Simulation summary

VTaK2O6 in P4/mmm | MACE-MPA-0 (machine-learned potential) | softest optical mode frequency at q = 0 (negative if unstable): -453.3 cm⁻¹